First-principles data

Cs2MoOF5 (I4mm), -3.6% biaxial strain in the (001) plane by PET-OMat-S+D3(BJ) (machine-learned potential) → lowest Γ-point phonon frequency excluding acoustic modes (imaginary reported as negative) 49.71 cm^-1
Mg4BiSbN6 (Cm, #8) by r²SCAN+D3(BJ) → ΔH_f -0.4 eV per atom
L21 NbRu2Al, under uniaxial strain of +1.5% in the [111] direction, other dimensions fixed by LDA → DOS near E_F (about ±0.2 eV) 0.078 states/eV per atom
SiGeC2 (Ama2) by HSE06 → ΔH_f 0.9 eV per atom
Hg2Zn2Se3Te (Pm, #6) by Stillinger-Weber (force field) → lowest Γ-point phonon frequency excluding acoustic modes (imaginary reported as negative) 51.84 cm^-1
RhGe2 (I4/mcm, #140) by PET-OMAD-S (machine-learned potential) → lowest Γ-point phonon frequency excluding acoustic modes (imaginary reported as negative) 72.77 cm^-1
In4AlAs4Sb (R3m, #160) by LDA → volume 28 Å^3/atom
alpha-PbO2-type GeO2 (Pbcn, #60), under +5.4% shear between [001] and [010] by DD-r²SCANH → calculated lowest direct bandgap 5.296 eV [measured: unstrained GeO2 (rutile, P42/mnm): band gap 4.68 eV]
InSnSb (P3m1, #156), [0001] axis strained uniaxially by -1.5% by HSE06 (remark: doubtful) → Fermi-surface average of v_F 9.992 10⁵ m/s
ZnGa6SnN8 (P-42m, #111) by PBEsol → compression modulus 176 GPa
Ti2ZnGe3 (Amm2) by PBEsol → lowest Γ-point phonon frequency excluding acoustic modes (imaginary reported as negative) 91.96 cm^-1
HfPdCuGe2 (I-4m2, #119) by HSE06 → DOS near E_F (about ±0.2 eV) 0.193 states/eV per atom
NiSi2 (Fm-3m, #225), under +6.75% shear between [110] and [001] by mBEEF → calculated bandgap energy 0.0 eV
Sr3NF3 (Pm-3m, #221) by optPBE-vdW (remark: without LO-TO splitting) → highest phonon wavenumber at q = 0 (without LO–TO splitting) 285 cm^-1
La2GeMoO8 (I-4) by HSE03+SOC → calculated bandgap energy 3.8 eV
AlW2Ti (Imm2, #44) by HSE06 → volume 16 Å^3/atom